First-principles data

Compound & Space group & System & Method & Remark & Formation energy [eV] \\
\hline
Mg$_{6}$HgSn & P4/mmm & neutral point defect V$_\text{Hg}$, 32-atom cell, chemical potentials of the pure elements & DFT (r2SCAN) & doubtful: it includes the strain energy of another functional's geometry & 1.6 \\
SnSi$_{3}$C$_{4}$ & P$\bar{4}$3m & neutral point defect Si$_\text{C}$, 64-atom cell, chemical potentials of the pure elements & DFT (LDA) & - & 2.9 \\